Simulation summary

Ge4Si (C2/m), (100) surface, 11.5 Å film, hydrogen-capped
functional: r2SCAN
film thickness t between the outermost non-hydrogen atom centers: 10.29 angstrom
minimum interatomic distance excluding H atoms: 2.350 angstrom

Si3 Sn1 (Imm2), (010)-oriented surface, H-terminated 19.8 Å slab
functional: HSE06
film thickness t between the outermost non-hydrogen atom centers: 17.50 angstrom
minimum interatomic distance excluding H atoms: 2.361 angstrom

SiGe (Pmma), (001) surface, 16.6 Å film, hydrogen-capped
functional: HSE06
film thickness t between the outermost non-hydrogen atom centers: 15.13 angstrom
minimum interatomic distance excluding H atoms: 2.374 angstrom

Si (P21/m), (010) surface, 7.7 Å film, hydrogen-capped
functional: HSE06
film thickness t between the outermost non-hydrogen atom centers: 5.889 angstrom
minimum interatomic distance excluding H atoms: 2.298 angstrom

carbon (Fd-3m), (111)-oriented surface, H-terminated 10.3 Å slab
functional: r2SCAN
film thickness t between the outermost non-hydrogen atom centers: 8.704 angstrom
minimum interatomic distance excluding H atoms: 1.534 angstrom

SnGe (P63mc), (10-10) surface, 3.7 Å film, hydrogen-capped
functional: r2SCAN
film thickness t between the outermost non-hydrogen atom centers: 1.192 angstrom
minimum interatomic distance excluding H atoms: 2.618 angstrom

Sn2SiGe3 (I-4m2), (100) surface, 8.4 Å film, hydrogen-capped
functional: r2SCAN
film thickness t between the outermost non-hydrogen atom centers: 6.365 angstrom
minimum interatomic distance excluding H atoms: 2.387 angstrom

Ge4 Si1 Sn1 (Cm), (010)-oriented surface, H-terminated 4.1 Å slab
functional: HSE06
film thickness t between the outermost non-hydrogen atom centers: 2.358 angstrom
minimum interatomic distance excluding H atoms: 2.384 angstrom

Ge1 Si5 (P21/m), (010)-oriented surface, H-terminated 7.7 Å slab
functional: HSE06
film thickness t between the outermost non-hydrogen atom centers: 5.832 angstrom
minimum interatomic distance excluding H atoms: 2.341 angstrom